Simulation summary

CaCuSb₂ (#129) by PET-OMat-S (machine-learned potential) (remark: without LO-TO splitting) -> highest phonon wavenumber at q = 0 (without LO–TO splitting) 182 cm^-1
AgFe₃Ti₈ (#123) by PET-OMat-S (machine-learned potential) -> Voigt–Reuss–Hill shear modulus 60.65 GPa, Hill Young's modulus EH 158.0 GPa, stiffness matrix element C11 259.0 GPa, stiffness matrix element C12 59.78 GPa, stiffness matrix element C13 91.62 GPa, stiffness matrix element C33 196.9 GPa